Calculated properties

formula, space group, case, theory, remark, result
Ir₂Lu₅, C2/c, "(001) slab, 10.4 Å film", MACE-MPA-0 (machine-learned potential), -, surface energy per unit area 1.16 J m-2
L21 AlCo₂Mn, -, -, HSE06, -, D(E) averaged from about 0.4 eV below to about 0.4 eV above E_F 0.442 states/eV per atom; degree of spin polarisation around E_F -41.22 %; max. atomic spin moment m_s 3.958 μ_B
Ir₂TaYSb₂, Pmn2₁, "(100) slab, 11.2 Å film", r2SCAN, -, surface energy per unit area 1.62 J m-2
Al₃Ru, P4₂/mnm, "Si-on-Al substitution (9-fold site), 1 in 24", HSE06, -, calculated max. energy gap near E_F 0.341 eV; calculated electronic gap between occupied and empty levels 0.000 eV
ReTaSi, P31m, -, PBEsol, -, D(E) averaged from about 0.4 eV below to about 0.4 eV above E_F 0.548 states/eV per atom
In2PSb, Amm2, -, MACE-MPA-0 (machine-learned potential), doubtful, wavenumber of the lowest-lying optical phonon at the Brillouin zone centre (negative if imaginary) -28.51 cm^-1
Ru₃HfSc₂, P3̄m1, "Cu-on-Ru substitution (next to 1 Hf and 7 Sc), 1 in 18", PET-OMat-S (machine-learned potential), -, substitutional energy 0.21 eV
Pt₇Rh₄Ru, P3̄m1, -, LDA, -, E_form 0.02 eV per atom